With r2SCAN, we obtain for HgCd3SeTe3 [Cm] a calculated smallest valence-to-conduction band gap at the same k-point of 0.508 eV. Calculations on Zr2TiS3Se3 [R3] with r²SCAN+D3(BJ) yield a calculated smallest valence-to-conduction band gap at the same k-point of 0.971 eV.